{"compound": "wolframite-type indium niobate", "system": "uniaxial strain ε = -1.6% along [100]", "method": "MACE-MPA-0 (machine-learned potential)", "energy relative to the unstrained cell [meV/atom]": 1.321, "uniaxial stress, positive in tension [GPa]": -2.062}
{"compound": "Ga3In4As4Sb3", "space_group": "R3m, #160", "system": "biaxial ε_∥ = -2%, (0001) plane", "method": "MACE-MPA-0 (machine-learned potential)", "energy relative to the unstrained cell [meV/atom]": 7.799, "mean in-plane stress, positive in tension [GPa]": -2.153}